Computed values

Q: What does HSEsol give for Ti$_2$Ru$_5$Ir (Amm2, #38)?
A: The DOS near E$_F$ (about ±0.2 eV) is 0.659 states/eV per atom.